Compound	Space group	Functional	Remark	Result
MgAu2SnS4	#121	hybrid DFT (HSE06)	-	computed electronic band gap 0.57 eV
Li2SrAg2	#139	DFT (r2SCAN)	-	density 4.48 g/cm3; decomposition energy ΔE_d (compound minus competing phases) 19 meV atom⁻¹; cohesive energy of the solid 2.32 eV per atom; density of states at the Fermi level 0.45 per eV per atom
TlRa2NbO6	#225	hybrid DFT (HSE06)	-	formation energy per atom -2.33 eV per atom
LaAcRu4	F-43m	DFT (r2SCAN)	-	computed electronic band gap 0.00 eV
K2NiP	#63	DFT (r2SCAN)	the magnetic order is undecided	maximum local magnetic moment 0.75 μ_B; magnetisation μ_0M 0.11 T; absolute spin polarisation at the Fermi level 100 %; energetic preference for ferromagnetism over the lowest-lying alternative ordering 0.0 meV per magnetic atom
YMgNiAl3	Cmcm	DFT (r2SCAN)	-	mean atomic volume 18.0 Å^3/atom
Li5VSi2O9	#1	DFT (r2SCAN)	-	formation energy per atom -2.63 eV per atom
ScNbSn	#194	DFT (r2SCAN)	-	density 6.95 g/cm3; decomposition energy ΔE_d (compound minus competing phases) 294 meV atom⁻¹; cohesive energy of the solid 4.79 eV per atom; density of states at the Fermi level 0.22 per eV per atom